Computed values

Compound & System & Functional & Remark & Result \\
\hline
CH3F adsorbed on Cl-terminated Si(100)-(2×1) with one Cl per dimer atom & molecularly adsorbed at 0.85 per nm² & rev-vdW-DF2//r²SCAN+rVV10 & not checked against measurements & E_ads (negative for stable adsorption) -0.14 eV \\
dissociation of AlH2(hfac)* into AlH2* and hfac* on Rh(111) & hfac: hexafluoroacetylacetonate & rev-vdW-DF2 & this method puts whole depositions too far uphill; a bond is so stretched that an adsorbate may be little more than its pieces & reaction energy with each species adsorbed separately 0.69 eV \\